1. La2Pd4GaGe3 [P-4m2]: DFT-r2SCAN mean La Bader volume 21.7 Å3, mean Pd Bader volume 20.4 Å3, mean Ga Bader volume 15.7 Å3, mean Ge Bader volume 17.9 Å3
2. C18H10N4O4Zn [P-1]: r2SCAN+rVV10 mh* (8° from b) 36 mₑ
3. LiBaBiSe3 [P21/m]: r2SCAN shifted to the HSE06 gap + spin-orbit coupling n (λ = 589 nm, E at 23° to a) 3.46, principal refractive index at 589 nm (axis inclined 38° to c) 3.71, refractive index for 589 nm light polarised parallel to the b-axis 3.93
4. K3TlCe2S6 [C2/m]: r2SCAN+rVV10 m*_DOS (electrons) 37 mₑ, effective density of states in the conduction band at 300 K 5.7e+21 cm^-3, energy separation to the next conduction band 0.00 eV, hole effective mass mp* 2.2 mₑ, mh* (DOS) 2.3 mₑ, effective density of states in the valence band at 300 K 9e+19 cm^-3
5. Mg6Au5Ge [Cmmm]: DFT-r2SCAN mean Mg Bader volume 5.8 Å3, mean Au Bader volume 29.9 Å3, mean Ge Bader volume 28.1 Å3
6. Mn2CoAl [F-43m]: DFT-r2SCAN shear modulus 93.3 GPa, E 216 GPa, lateral contraction ratio ν 0.16, mass per unit volume 6.54 g/cm^3, bulk modulus under hydrostatic loading 106 GPa, universal elastic anisotropy index 1.7
7. PdSi64 [R-3m]: DFT-r2SCAN stiffness coefficient c11 196 GPa, stiffness coefficient c12 54.3 GPa, stiffness coefficient c13 42.4 GPa, stiffness coefficient c33 202 GPa, stiffness coefficient c44 60.0 GPa, stiffness coefficient c14 -11.9 GPa
8. TlPaCl5 [C2/c]: r2SCAN+rVV10 mean Tl Bader volume 32.4 Å3, mean Pa Bader volume 19.9 Å3, mean Cl Bader volume 32.1 Å3
9. Ruddlesden-Popper Sr2ZrO4 [I4/mmm]: DFT-r2SCAN mean Bader charge on strontium atoms 1.60 e, mean Bader charge on zirconium atoms 2.62 e, mean Bader charge on oxygen atoms -1.46 e
10. RbAuH [Cmmm]: r2SCAN+rVV10 n(Rb 4p) per atom summed over filled states 6.0, normalized first moment of the occupied Rb 4p projected density of states about the VBM -11.57 eV, n(Au 5d) per atom summed over filled states 9.8, normalized first moment of the occupied Au 5d projected density of states about the VBM -3.27 eV, n(H 1s) per atom summed over filled states 1.4, normalized first moment of the occupied H 1s projected density of states about the VBM -3.46 eV
11. LaPmO2Cl2 [P4mm]: DFT-HSE06 (remark: 4f levels left out) theoretical electronic band gap 5.84 eV
12. CaCrRuP2 [I-4m2]: DFT-r2SCAN calcium 3d density of states at the Fermi energy per eV per calcium atom 0.19, chromium 3d density of states at the Fermi energy per eV per chromium atom 0.35, ruthenium 4d density of states at the Fermi energy per eV per ruthenium atom 0.39, phosphorus 3p density of states at the Fermi energy per eV per phosphorus atom 0.12